Crystal; Symmetry; System; Method; Calculated widest gap near the Fermi level [eV]; Calculated gap between filled and empty levels [eV]
CdHgZn2Te4; Cm; -; HSE06; 1.245; 1.245
BaGa₂B₂O₇; Cmcm; Al dopant on a Ga site, 1 in 4; HSE06; 6.238; 6.238